DFT results

Within DFT (r2SCAN), trigonal vanadium rhenium molybdenum oxide (VReMoO8) in P3m1, trigonal (remark: doubtful: it includes the strain energy of another functional's geometry) is found to have an energy of mixing ΔE_mix (reference states: VMo2O8 and VRe2O8, both in space group P-3m1) of -9.384 meV per atom.